Calculated properties

crystal, system, method, remark, smallest bonded Ti–N distance [Å], longest Ti–N bond length [Å], Ti–Cl bond length to the adsorbate [Å]
"bare, unpassivated (100) TiN", "surface Ti atom (bonded to 5 N, and to Cl of the adsorbate; 0.1 Å below the adsorbate-free surface's top heavy atom; one of 2 alike) beside reacted SiMe2Cl2 (split into C2H6ClSi (on Ti) and Cl (on Ti)), at a coverage of 0.86/nm²", r2SCAN+rVV10, other products may be lower, 2.08, 2.13, 2.59